First-principles data

ordered Cs$_{0.5}$Li$_{0.5}$Al$_{2}$SbTe$_{2}$ [I$\bar{4}$m2] (temperature: 300, doping: 20) was studied in scattering in proportion to the density of states in r2SCAN with spin-orbit coupling, where its Seebeck coefficient with 10²⁰ electrons per cm³ at 300 K, with scattering in proportion to the density of states equals -14 μV/K and its Seebeck coefficient with 10²⁰ holes per cm³ at 300 K, with scattering in proportion to the density of states equals 94 μV/K.

Within scattering in proportion to the density of states in r2SCAN with spin-orbit coupling, InNbN2 [P63/mmc] (temperature: 300, doping: 20) is found to have a Seebeck coefficient with 10²⁰ electrons per cm³ at 300 K, with scattering in proportion to the density of states of -93 μV/K and a Seebeck coefficient with 10²⁰ holes per cm³ at 300 K, with scattering in proportion to the density of states of 81 μV/K.